Simulation summary

[PBE0-D3(BJ)] the gas-phase reaction Nb(NtBu)(NEt2)3 → Nb(NtBu)(NEt2)2 + NEt2 (remark: not checked against measurements): bond dissociation enthalpy (BDE) at 298 K = 336.4 kJ/mol, reaction entropy at 298 K and 1 bar = 212 J/(mol K)